Computed values

RuCoGeSi [Pmn21]; vdW-DF-cx; net spin moment 0.1 Bohr magnetons per atom
VSeTe [P-6m2]; rev-vdW-DF2; net spin moment 0.3 Bohr magnetons per atom
VAlO<sub>3</sub> [R-3], -3% biaxial strain in the (0001) plane; LAK; net spin moment 0.4 Bohr magnetons per atom
RhCo<sub>4</sub>Ni [P3m1]; BLYP; net spin moment 1.3 Bohr magnetons per atom